Q: What does r²SCAN give for the neutral point defect V_Mg in Ru2MgO6 (No. 136) (in the magnesium-rich limit)?
A: The ΔE_f is 7.50 eV.